DFT results

Calculations on the reaction PtCl2(NH3)* + NH3(g) → PtCl2(NH3)2* at the added Pt atom (originally bonded to 3 Pt) on Pt(111) with one atom added on the surface (1.67 nm² surface cell) with rev-vdW-DF2//r2SCAN+rVV10 (remark: not checked against measurements; a state may be metastable; its electronic state is in doubt; r2SCAN+rVV10's magnetism here may be an artefact) yield an energy change on ligand uptake of -0.77 eV.
With ωB97M-V/SMD//B3LYP-D4, we obtain for Si–N bond cleavage in the silicon nitride cluster model Si(NH<sub>2</sub>)<sub>3</sub>-NH<sub>2</sub> by two HF molecules in aqueous solution (extra explicit H2O: 3, etchant: 1 mol/L, preassociated, mechanism: associative) (remark: this method missed its lab check; ωB97M-V's Si-N barriers are far below those from measured etch rates) a Gibbs free energy barrier at 25 °C (largest rise from the reactants or any preceding minimum) of 40.4 kJ mol⁻¹ and a log10 of the reaction rate per bond in 1/s from the Eyring equation at 25 °C with the preassociated etchant complex at 1 M of 5.7.
With LAK on r2SCAN geometries, we obtain for a Zn atom (bonded to 3 O and 2 H; to 4 O without the defect; 1.79 Å from the defect) at an O vacancy holding two H (charge 0; as two H on metals; the missing O was bonded to 2 Ga and 2 Zn; nearest metals Zn at 1.8 Å, Ga at 2.0 Å, Ga at 2.1 Å, Zn at 2.3 Å and Ga at 3.3 Å) in amorphous Ga-Zn oxide (Ga:Zn = 5:1) (remark: such values missed their lab check; a learned potential made the glass) a ⁶⁷Zn quadrupolar coupling constant C_Q of 31.1 MHz.
Calculations on a Pca2_1 ZrO<sub>2</sub> (010) slab in vacuum (8 cation layers) (polar axis along c, clean surfaces) with one-shot HSE06 on r2SCAN+rVV10 orbitals and geometries (remark: not checked against measurements; the k-mesh can miss a band edge) yield a bulk-referenced electron affinity (average of the two surfaces) of 2.74 eV.
Calculations on substitutional F on the O site in bixbyite yttrium(III) oxide (charge 0, spin 1/2, about C1 symmetry, nucleus: Y with 6 O at 2.28 to 2.34 Å, 3.71 Å from the atom with the most spin) with r2SCAN on HSE06 geometries (remark: hardly checked against measurements for such a metal; this charge is never the stable one; the orbital term is left out, and may be large; the isotropic part lacks core polarization) yield an isotropic part of the ⁸⁹Y hyperfine tensor of -24.0 MHz and an anisotropic ⁸⁹Y hyperfine parameter b (A∥ = a + 2b) of -1.35 MHz.
Calculations on atomic H adsorbed on Rh(111) precovered with 9.9 O per nm² (1.01 nm² cell) with rev-vdW-DF2 (remark: the search may have missed a lower arrangement of the layer) yield a d<sub>min</sub>(H–Rh), adsorbate H to surface Rh of 1.81 Å.
With r²SCAN, we obtain for an In atom (neighbours O at 2.15, 2.15, 2.21 and 2.28 Å; H at 1.75 Å; nearest metal Zn at 2.87 Å; 1.75 Å from the defect) at interstitial H (charge -1; as H on metal; nearest metals In at 1.8 Å, In at 2.5 Å, In at 2.9 Å, In at 3.2 Å and Zn at 3.3 Å) in amorphous In-Ga-Zn oxide (In:Ga:Zn = 2:1:3) (remark: not checked against measurements; a learned potential made the glass; usually not the lowest form at this charge; without the cell's charged background, about 0.2 eV higher per unit of positive charge; with the core hole its sign may differ) an initial-state contribution to the In 1s binding energy shift from the average over In atoms in the defect-free film of 0.11 eV and a ΔE<sub>B</sub>(In 1s, initial state) with respect to the same site in the defect-free cell of 0.10 eV.
With HSE06 ΔSCF on r2SCAN+rVV10 geometries, we obtain for a surface Si atom (bonded to 4 O, and to Cl of the adsorbate; 1.5 Å below the adsorbate-free surface's top heavy atom) beside intact adsorbed MoOCl4 on dried a-SiO<sub>2</sub> with strained, exposed Si atoms and 1.4 free OH groups per nm² (0.69 nm⁻² coverage) (remark: its lab check passed, but had no case like this; one small patch, and a learned potential made the glass; the surface is metastable, as it has a lower form; at best metastable, as a reacted form is lower) a binding energy E<sub>b</sub> of the silicon 2p3/2 level with respect to the vacuum level of the surface without adsorbates (calibrated to one measured line) of 109.82 eV and a Si 2p3/2 BE shift from the substrate signal of 0.97 eV.